Calculated properties

We ran PBEsol ΔSCF on r2SCAN+rVV10 geometries on a surface P atom (bonded to 3 In, and to Si of the adsorbate; 0.4 Å below the adsorbate-free surface's top heavy atom) beside reacted SiCl4 (split into Cl3Si (on P) and Cl (on In)) on clean InP(110) slab (θ = 0.68 nm⁻²) (remark: its lab check passed, but had no case like this; other products may be lower) and found that its binding energy Eb of the phosphorus 2p3/2 level with respect to the vacuum level of the surface without adsorbates (calibrated to one measured line) is 134.18 eV and its ΔEB(P 2p3/2) relative to the substrate line is 0.67 eV.